When ReMo₄Nb₇O₃₂ [P1] is calculated with HSE06, the calculated band gap with spin-orbit coupling is 1.24 eV.

When Mg6MoTe35O78 [P1] is calculated with HSE06, the calculated band gap with spin-orbit coupling is 2.37 eV.

We ran HSE06 on Ti₄YBa₂NaO₁₂ [P2/c] and found that its calculated band gap with spin-orbit coupling is 5.78 eV, its density is 4.10 g/cm³ and its energy above competing phases is 20 meV/atom.

When LiScU2O4Cl8 [P-1] is calculated with HSE06, the calculated band gap with spin-orbit coupling is 3.03 eV.